Calculations on Ti2Zn3Rh3 [Fmmm] with LAK yield a theoretical E_gap of 0.0 eV. Calculations on the (0 1 0) surface of MgZnO2 [Pmc2_1] (16.8 Å film) with CHGNet 0.3.0 (machine-learned potential) yield a specific surface energy of 1.1 J m-2. Calculations on substitutional S on the Se site in PdTeSe [P3m1] (1 in 9) with LDA yield a DOS within ~0.4 eV of E_F of 0.405 states/eV per atom. With LDA, we obtain for a neutral Pb-on-Si antisite (site 4 of 4) in PbSi4Ge5 [Cm] (30-atom cell, from the pure elements) (remark: doubtful: it includes the strain energy of another functional's geometry) a formation energy E_f of 0.3 eV. With PBE, we obtain for the (10-10) surface of TiNbC2 [R-3m] (4.5 Å film) a specific surface energy of 3.9 J m-2. Calculations on substitutional Bi on the Ca site (next to 2 Se and 4 Te) in Ca4Te3Se [Pm-3m] (25% Bi) with RPBE (remark: doubtful: the moment doesn't fit the electron count, so bands are partly filled on this k-mesh) yield a net spin magnetisation per cell of 0.536 μB and a largest local spin magnetic moment μ_spin of 0.167 μB. With PBE, we obtain for SnCuO2 [Pm] an a of 4.598 Å, a lattice parameter b of 3.353 Å and a length of lattice vector c of 10.71 Å. Calculations on a two-dimensional crystal of VPtSe2Te2 [Cm] (2 layers) with PBE+D3(BJ) yield a DOS within ~0.2 eV of E_F of 0.519 states/eV per atom, a spin polarization P close to the Fermi level of 50.40 % and a largest local spin magnetic moment μ_spin of 0.919 μB. With PBEsol, we obtain for a neutral Sb vacancy in In3As2Sb [P3m1] (24-atom cell, from the pure elements) (remark: doubtful) a formation energy E_f of 1.9 eV. With AM05, we obtain for W2Al2BiSb [Amm2] a DOS within ~0.4 eV of E_F of 0.264 states/eV per atom. With PBE, we obtain for Hf2Au [I4/mmm] (under -0.75% of biaxial strain in the (001) plane) a DOS within ~0.4 eV of E_F of 0.465 states/eV per atom. Calculations on a neutral Ga self-interstitial in ZB GaAs (54-atom cell) with PBEsol yield a maximum host-atom displacement Δr_max of 0.159 Å.